First-principles data

We ran GGA-PBEsol on Na2HgBr4 in Cmmm and found that its calculated width of the largest electronic gap close to E_F is 1.945 eV and its calculated HOMO-LUMO gap is 1.945 eV.
We ran r2SCANh on MgCd2ZnO4 in C2/m and found that its calculated width of the largest electronic gap close to E_F is 2.016 eV and its calculated HOMO-LUMO gap is 2.016 eV.
When Tl-site Zn (Zn_Tl) in Tl2ReCl6 in Fm-3m (1-in-8 replacement) is calculated with SCAN+rVV10 (remark: not the ground state; doubtful: the cell's symmetry or starting geometry may have kept it from a lower structure), the calculated width of the largest electronic gap close to E_F is 0.942 eV and the calculated HOMO-LUMO gap is 0.942 eV.
We ran HSE on S-site Te (Te_S) in AgBiSF2 in Cmcm (1-in-6 replacement) and found that its calculated width of the largest electronic gap close to E_F is 3.112 eV and its calculated HOMO-LUMO gap is 3.112 eV.